rMS-RPBEl run on cubic YReNi4 (F-43m) finished: magnetic moment per atom = 0.65 μB/atom
DFT (r2SCAN) run on trigonal SrRuFeO6 (P-31c) finished: magnetic moment per atom = 0.67 μB/atom
LDA (VWN) run on rhombohedral HfTi2Cr2N5 (R3m), (10-10) plane strained biaxially by -3.6% finished: magnetic moment per atom = 0.40 μB/atom
DFT (r2SCAN) run on CoCu3Al4 (P4/mmm) finished: magnetic moment per atom = 0.09 μB/atom
SOGGA11 run on Mn2CrGeS6 (R3), +4.5% uniaxial strain along [0001] finished: magnetic moment per atom = 0.60 μB/atom
HSEsol run on rhombohedral BiVCl6 (R-3), uniaxial strain ∥ [0001]: -2% finished: magnetic moment per atom = 0.25 μB/atom
MS-B86bl run on tetragonal La2Ni3MnSi4 (P-4m2), lattice parameters set to La2Ni3MnGe4 values finished: magnetic moment per atom = 0.34 μB/atom
LDA (VWN) run on ScTiFe2 (P4/mmm) finished: magnetic moment per atom = 0.06 μB/atom
DFT (PBEsol) run on tetragonal CeReIn5 (P4/mmm) finished: magnetic moment per atom = 0.09 μB/atom
OFR2 run on tetragonal Ag2MnGeS4 (I-4), ↑↑↓ spin order finished: magnetic moment per atom = 0.21 μB/atom
HSE06+D3 run on triclinic C8H12Cl4N4O2V2 (P-1), at p = 1 GPa finished: magnetic moment per atom = 0.06 μB/atom
DFT (PBEsol) run on TiMo4Co (C2/m) finished: magnetic moment per atom = 0.27 μB/atom
PBEsol+SOC run on orthorhombic Mn2HfWO8 (Cmmm) finished: magnetic moment per atom = 0.67 μB/atom
DFT (LDA) run on monoclinic MnRuCl6 (C2/m) finished: magnetic moment per atom = 0.78 μB/atom
rev-vdW-DF2 run on CuIrBr6 (C2/m) finished: magnetic moment per atom = 0.04 μB/atom
DFT (r2SCAN) run on cubic Cs2RbCuF6 (Fm-3m) finished: magnetic moment per atom = 0.20 μB/atom